Simulation summary

Compound & Case & Method & Remark & Result \\
\hline
m-HfO$_2$(001)/a-SiO$_2$ heterostructure & O atom (bonded to 1 Al at 1.90 Å and 2 Hf at 2.15 to 2.19 Å; bonded to the added Al; 1.8 Å into the monoclinic HfO2 from the interface) at an O vacancy with 2 Al in place of 2 Hf beside it (charge -2; 1.3 Å into the monoclinic HfO2 from the interface) in a stack & r2SCAN ΔSCF on HSE06 geometries & atoms' shifts narrowly missed their lab check; one small model of the interface; includes a wider rearrangement of the stack & O 1s core-level shift (CLS) referenced to the same atom in the defect-free cell -0.51 eV \\
amorphous In-Ga mixed oxide with a molar In-to-Ga ratio of 1:5 & O atom (neighbours Ga at 1.87 Å (which has 4 O), Ga at 1.90 Å (5 O), Ga at 2.15 Å (3 O); 3.08 Å from the defect) at an O vacancy holding one H (charge -1; as H on metal; the missing O was bonded to 3 Ga; nearest metals Ga at 1.8 Å, Ga at 1.8 Å, Ga at 2.0 Å, Ga at 3.3 Å and Ga at 3.6 Å) & r2SCAN ΔSCF & not checked against measurements; a learned potential made the glass; metals trap two of the electrons, and in HSE06 such forms are almost never as stable as charge +1; without the cell's charged background, about 0.2 eV higher per unit of positive charge & O 1s BE shift vs. mean O BE of the defect-free film -0.13 eV \\